At the DFT (r2SCAN) level, K in an interstitial position (K_i) in wurtzite beryllium oxide (P6_3mc, hexagonal) shows a shortest K–O bond length, q = +1 of 2.10 Å and a shortest K–O bond length, q = 0 of 2.09 Å.

According to hybrid DFT (HSE06), a K-for-Sn substitution (KSn) in ordered inverse spinel zinc orthostannate (P4_122, tetragonal) (remark: this charge state isn't settled) has a shortest K–O bond length, q = -3 of 2.40 Å and a K dopant offset from the lattice site at q = -3 of 0.16 Å.